Compound; Symmetry; Theory; Permittivity at 633 nm (ε1); Permittivity at 633 nm (ε2)
Ca8Si11; Imm2; r2SCAN; 6.7; 11
CaYPd2; P4/mmm; r2SCAN; -9.5; 8.4
Ti2GaSi; Amm2; r2SCAN; 2.8; 21
BaIrSn; C2/m; r2SCAN; 3.8; 13
YNi3AuB; P6/mmm; r2SCAN; -5.5; 18
Ti3NbIn2C2; P3m1; r2SCAN; 7.2; 20
Y3Mg3IrCuZn; P-6; r2SCAN; -8.3; 18
Mg4ZnIn3; P4/mmm; r2SCAN; -30; 29
AgInBi; F-43m; r2SCAN+rVV10; -19; 13
La8GeAs3Te4; R-3m; r2SCAN+rVV10; 6.4; 3.9
Sc2RhGe2; P4/mbm; r2SCAN; 11; 16
MgInSn4; C2/m; r2SCAN; -28; 21
Nb2Ru3Al; Cmmm; r2SCAN; 18; 25
NbGaSb; P4/nmm; r2SCAN; 9.4; 12
LiYb3Cd2; P-3m1; r2SCAN; -7.5; 8.1
Ti5Mn2Ga; I4/mmm; r2SCAN; 6.6; 26
Sc4RhAg3; P4/mmm; r2SCAN; -2.5; 6.8
CaY2Zn2; Cmcm; r2SCAN; -1.8; 15
TiNb6V; Cmmm; r2SCAN; -4.6; 19
Ti4VRh3; I4/mmm; r2SCAN; -12; 36
Sc4Rh2PdIn; R-3m; r2SCAN; -1.0; 6.7
V4W4Cr; I4/mmm; r2SCAN; -0.19; 26
PdSi2; Cmce; r2SCAN; 7.3; 19
molybdenum diphosphide; Cmc21; r2SCAN; 20; 16
TaNbCS2; P3m1; r2SCAN+rVV10; 7.9; 3.5
Y5Sc4Ir4; I4/m; r2SCAN; 0.02; 16
Y4PS2; C2/m; r2SCAN; 1.1; 8.6
LaYPdAg; Amm2; r2SCAN; -1.2; 13
ScTi2AuN; P4/mmm; r2SCAN; 3.2; 19
Ba3Pt2; R-3m; r2SCAN+rVV10; 3.5; 4.8
PdBi2; I4/mmm; r2SCAN+rVV10; -5.2; 27
YScCTe; P-6m2; r2SCAN; 11; 11